{"formula": "K6H2ClF3", "sg": "C2/m", "xc": "DFT-r2SCAN", "number of 3p electrons per potassium atom in filled states": 6.0, "barycentre of the filled part of the K 3p band referenced to the valence band edge Ev [eV]": -12.81, "number of 1s electrons per hydrogen atom in filled states": 1.6, "barycentre of the filled part of the H 1s band referenced to the valence band edge Ev [eV]": -0.21, "number of 3p electrons per chlorine atom in filled states": 5.7, "barycentre of the filled part of the Cl 3p band referenced to the valence band edge Ev [eV]": -2.55}
{"formula": "BaVO2(SeO3)F", "sg": "Pbca", "xc": "DFT-r2SCAN", "number of 2p electrons per oxygen atom in filled states": 4.8, "barycentre of the filled part of the O 2p band referenced to the valence band edge Ev [eV]": -2.11, "number of 2p electrons per fluorine atom in filled states": 5.7, "barycentre of the filled part of the F 2p band referenced to the valence band edge Ev [eV]": -2.72}